First-principles data

Formula, Space group, Case, Theory, Remark, Result
Y3Sc4N7, Cm, -3% biaxial strain in the (001) plane, SevenNet-l3i5 (machine-learned potential), -, "strain energy Es 29.11 meV atom⁻¹; average in-plane normal stress (+ tensile, − compressive) -12.39 GPa"
RbKAl2H8, Cmmm, -, rVV10, -, hole effective mass mh* harmonically averaged over directions 0.940 m_0
Ag₂InSn, "P3m1, #156", +2% equibiaxial strain in (0001), RPBE, doubtful, "near-Fermi-level density of states (DOS, window half-width ≈ 0.2 eV) 0.339 states/eV per atom"
Sr2TiSnO6, P4mm, "+2.25% biaxial strain in the (001) plane, other dimensions held", LDA, -, average distance from each atom to its closest neighbor 2.097 Å; d_min(Sn–first shell) 1.978 Å; longest Sn bond length in the first coordination shell 2.056 Å
ordered Sn₀.₂₅Si₀.₇₅, "P-4m2, #115", constrained to the GeSi₃ lattice, PBE, -, bulk modulus 113 GPa
In₆Ga₂Te₇S, "Amm2, #38", -, r2SCAN, -, formation energy -0.4 eV per atom
MgSO, "R3m, #160", -, vdW-DF, -, average volume per atom 16 Å^3/atom
Ni₅Si₃, "Cmmm, #65", -, MACE-MPA-0 (machine-learned potential), -, average volume per atom 11 Å^3/atom